Formula & Symmetry & Functional & Remark & Result \\
\hline
FeWO4Cl & P4/nmm & PBEsol+DMFT & not the ground state & maximum long-time d-shell magnetic moment in the paramagnetic phase 4.669 μ_B; largest instantaneous d-electron local moment 4.701 μ_B \\
V$_{3}$FeMn$_{2}$Ge$_{2}$N$_{2}$ & Fmm2 & r²SCAN & - & density of states within about 0.4 eV of the Fermi energy 0.622 states/eV per atom; spin polarization around the Fermi energy -29.65 %; largest on-site spin moment 2.966 μ_B \\